Simulation summary

Calculations on SrFe4O7 [P312] with DFT (r2SCAN) yield an incompressibility of 129 GPa. Calculations on B27 hafnium monoboride (spin-orbit: if heavy) with the Boltzmann equation for a metal (on r2SCAN's electron-phonon coupling, with PBEsol's spin-orbit correction) yield a phonon-limited electrical resistivity at 300 K of 17.77 μΩ·cm, a ρ_ph(300 K) along the best-conducting direction (r2SCAN, SOC-corrected where applicable) of 11.10 μΩ·cm, a resistivity anisotropy ρ_max/ρ_min (r2SCAN, with any spin-orbit correction) of 2.34, an electron mean free path λ at 300 K (r2SCAN, with any SOC correction) of 7.0 nm, an electron transport relaxation time τ_tr at 300 K (Drude model, r2SCAN, incl. any SOC correction) of 11.9 fs and a r2SCAN resistivity of a square wire of width 8 nm at 300 K, including any spin-orbit correction of 17.0 μΩ·cm. Calculations on tetragonal Ti3Ru5B2 [P4/mbm] with DFT (r2SCAN) yield a mass per unit volume of 8.80 g/cc, an energy relative to competing phases of 22 meV atom⁻¹, an E_coh per atom of 6.46 eV/atom and a DOS at the Fermi level of 0.62 per eV per atom. With r2SCAN+rVV10, we obtain for Cu2CdSnTe3S [Cm] a calculated electronic band gap of 0.18 eV. With r2SCAN+rVV10, we obtain for rhombohedral As3N [R-3m] a shear modulus of 30 GPa and a Young modulus of 72 GPa. Calculations on CaTa2O6 [Pbcn] with DFT (r2SCAN) yield a shear modulus of 59 GPa and a Young modulus of 150 GPa. With DFT (r2SCAN), we obtain for Ga5Al7O16 [R3m] a shear modulus of 63 GPa. Calculations on tetragonal Mo4ReSi3 [I4/mcm] with isotropic Eliashberg theory in r2SCAN yield an isotropic Eliashberg T_c of 7.2 K.